DFT results

a-InGaO (In:Ga = 1:1), Ga atom (bonded to 4 O; 3.48 Å from the defect) at interstitial H (charge -1; as H on metal; nearest metals In at 1.8 Å, In at 2.0 Å, Ga at 3.1 Å, Ga at 3.5 Å and Ga at 3.7 Å) | HSE06 on r2SCAN geometries (remark: such values missed their lab check; a learned potential made the glass; usually not the lowest form at this charge) | quadrupole coupling C_Q of ⁷¹Ga 23.0 MHz
a-InGaO (In:Ga = 3:1), Ga atom (neighbours O at 1.82, 1.85 and 1.86 Å; H at 1.56 Å; nearest metal Ga at 3.02 Å; 1.56 Å from the defect) at an O vacancy holding one H (charge +1; as H on metal; the missing O was bonded to 2 In and 2 Ga; nearest metals Ga at 1.9 Å, In at 2.3 Å, Ga at 2.4 Å, In at 2.5 Å and Ga at 3.4 Å) | HSE06 on r2SCAN geometries (remark: such values missed their lab check; a learned potential made the glass; the structure isn't a minimum in HSE06; includes a lasting rearrangement of the glass) | quadrupole coupling C_Q of ⁷¹Ga 17.8 MHz | field-gradient asymmetry η 0.77
a-GaZnO (Ga:Zn = 1:2), Ga atom (bonded to 4 O; 3.47 Å from the defect) at an O vacancy with one H 4.0 Å away (charge -1; as H on metal; the missing O was bonded to 1 Ga and 2 Zn; the metals nearest to the vacant site are Zn at 1.4 Å, Zn at 1.7 Å, Ga at 2.1 Å, Ga at 3.1 Å and Zn at 3.2 Å) | LAK on r2SCAN geometries (remark: such values missed their lab check; a learned potential made the glass; metals trap two of the electrons, and in HSE06 such forms are almost never as stable as charge +1) | quadrupole coupling C_Q of ⁷¹Ga 15.9 MHz
amorphous 3:1:1 indium-gallium-zinc oxide, Ga atom (bonded to 4 O at 1.78 to 1.94 Å), defect-free, melt-quenched sample 5 | r2SCAN with semicore states (remark: such values missed their lab check; a learned potential made the glass) | quadrupole coupling C_Q of ⁷¹Ga 22.9 MHz
a-InGaO (In:Ga = 2:1), Ga atom (bonded to 4 O at 1.84 to 1.90 Å), defect-free, melt-quenched sample 5 | r2SCAN with semicore states (remark: such values missed their lab check; a learned potential made the glass) | quadrupole coupling C_Q of ⁷¹Ga 17.0 MHz
amorphous 10:1:1 indium-gallium-zinc oxide, Ga atom (with a share of the trapped electrons; neighbours O at 1.86, 1.88 and 1.96 Å; nearest metal In at 2.78 Å; 1.81 Å from the defect) at an O vacancy (charge 0; the missing O was bonded to 2 In and 1 Ga; nearest metals In at 1.7 Å, Ga at 1.8 Å, In at 2.6 Å, Zn at 3.7 Å and Ga at 3.8 Å) | DFT (r2SCAN) (remark: such values missed their lab check; a learned potential made the glass) | quadrupole coupling C_Q of ⁷¹Ga 16.5 MHz | field-gradient asymmetry η 0.44
amorphous In-Ga oxide (In:Ga = 1:2), Ga atom (bonded to 4 O and 1 H; to 4 O without the defect; 1.97 Å from the defect) at an O vacancy holding two H (charge +2; as one H on metal and a hydroxyl; the missing O was bonded to 3 Ga; nearest metals Ga at 2.0 Å, Ga at 2.1 Å, Ga at 2.3 Å, Ga at 2.8 Å and Ga at 3.1 Å) | HSE06 on r2SCAN geometries (remark: such values missed their lab check; a learned potential made the glass) | quadrupole coupling C_Q of ⁷¹Ga 24.2 MHz
amorphous 1:2:1 indium-gallium-zinc oxide, Ga atom (bonded to 4 O; 3.21 Å from the defect) at an O vacancy holding two H (charge +2; as one H on metal and a hydroxyl; the missing O was bonded to 2 In, 1 Ga and 1 Zn; nearest metals Zn at 2.0 Å, In at 2.2 Å, In at 2.3 Å, Ga at 2.5 Å and In at 3.4 Å) | HSE06 on r2SCAN geometries (remark: such values missed their lab check; a learned potential made the glass) | quadrupole coupling C_Q of ⁷¹Ga 14.3 MHz
amorphous 2:1:3 indium-gallium-zinc oxide, Ga atom (bonded to 4 O; 3.99 Å from the defect) at an O vacancy (charge 0; the missing O was bonded to 1 In, 1 Ga and 2 Zn; nearest metals Zn at 1.6 Å, Zn at 1.6 Å, In at 2.0 Å, Ga at 2.3 Å and Zn at 3.3 Å) | LAK on r2SCAN geometries (remark: such values missed their lab check; a learned potential made the glass) | quadrupole coupling C_Q of ⁷¹Ga 13.1 MHz
amorphous In-Ga-Zn oxide (In:Ga:Zn = 1:4:1), Ga atom (bonded to 5 O at 1.86 to 2.04 Å) (the lower in coupling of 2 such), defect-free, quenched sample 4 | r2SCAN with semicore states (remark: such values missed their lab check; a learned potential made the glass) | quadrupole coupling C_Q of ⁷¹Ga -21.7 MHz
a-InGaO (In:Ga = 1:5), Ga atom (with a share of the trapped electrons; neighbours O at 1.94, 1.99 and 2.13 Å; nearest metal Ga at 2.92 Å; 1.89 Å from the defect) at an O vacancy (charge 0; the missing O was bonded to 3 Ga; nearest metals Ga at 1.9 Å, Ga at 2.2 Å, Ga at 2.4 Å, Ga at 2.6 Å and Ga at 3.9 Å) | LAK on r2SCAN geometries (remark: such values missed their lab check; a learned potential made the glass; the sign means little, as η is near 1) | quadrupole coupling C_Q of ⁷¹Ga -27.9 MHz | field-gradient asymmetry η 0.95
amorphous Ga$_{2}$O$_{3}$, Ga atom (bonded to 4 O; 3.88 Å from the defect) at interstitial H (charge -1; as a hydroxyl; nearest metals Ga at 2.5 Å, Ga at 2.6 Å, Ga at 2.9 Å, Ga at 3.2 Å and Ga at 3.2 Å) | DFT (r2SCAN) (remark: such values missed their lab check; a learned potential made the glass; it may ionize in a larger cell; metals trap two of the electrons) | quadrupole coupling C_Q of ⁷¹Ga -18.8 MHz | field-gradient asymmetry η 0.57